Calculated properties

Calculations on Sc2Co3CuAu3 in Cm, no. 8 with PBEsol yield a net magnetic moment μ of 0.4 μB per atom.
With PBEsol, we obtain for Zr4PtCu in I422, no. 97 a mean density of states in a window of roughly ±0.2 eV centred on E_F of 1.070 states/eV per atom, an arithmetic mean of the Voigt and Reuss shear moduli of 31.00 GPa, an E_Hill of 86.43 GPa, a second-order elastic constant C11 of 189.7 GPa, a second-order elastic constant C12 of 124.8 GPa and a second-order elastic constant C13 of 101.4 GPa.
Calculations on Mo2VO6(001) in P42/mnm, no. 136 (12.5 Å thin film) with BEEF-vdW (remark: doubtful: it includes the strain energy of another functional's geometry) yield a specific surface energy of 1.3 J m-2.
With r²SCAN, we obtain for a neutral missing La atom (V_La) in La2Ag3GaAl4 in P-4m2, no. 115 (30-atom simulation cell) a mean density of states in a window of roughly ±0.4 eV centred on E_F of 0.457 states/eV per atom.
Calculations on the (11-20) surface of CuHfNS in R-3m (7.2 Å film) with HSE12 yield a theoretical band gap E_g of 2.3 eV.
Calculations on MgAgCl3(110) in P21/m, no. 11 (13.1 Å thin film) with PBEsol yield a valence band maximum below the vacuum level of 6.7 eV.
Calculations on Mn on the Ti site (Mn_Ti) in TiCoSi in P-62m, no. 189 (11.1% Mn-doped) with PBEsol yield a mean density of states in a window of roughly ±0.4 eV centred on E_F of 0.736 states/eV per atom, a spin polarisation near the Fermi level of -2.14 %, a net spin magnetisation per cell of 2.458 Bohr magnetons and a highest spin moment of any atom of 2.328 Bohr magnetons.
With LDA, we obtain for a neutral missing Ga atom (V_Ga) (next to 8 Al and 4 Ga) in Ga5Al7 in C2/m, no. 12 (36-atom simulation cell) a mean density of states in a window of roughly ±0.4 eV centred on E_F of 0.406 states/eV per atom.
Calculations on Te on the Ti site (Te_Ti) in LiNbO3-type magnesium titanate (site fraction 1/8) with HSE06 yield an a-axis lattice constant of 5.090 Å, a c-axis lattice parameter of 13.97 Å, an average distance from the dopant site to its 3 nearest neighbors of 1.946 Å and a volume change per atom of 3.175 %.
Calculations on TaRu3Al2(110) in P4/mmm, no. 123 (4.3 Å thin film) with r²SCAN+SOC yield a specific surface energy of 2.7 J m-2.
With r²SCAN+D3(BJ)+SOC, we obtain for BaAg2BSe4(100) in I-42m, no. 121 (17.0 Å thin film) a mean density of states in a window of roughly ±0.2 eV centred on E_F of 0.377 states/eV per atom.
With MS1, we obtain for AgPbSeF(101) in P4/nmm, no. 129 (11.2 Å thin film) a CBM depth below vacuum of 3.9 eV.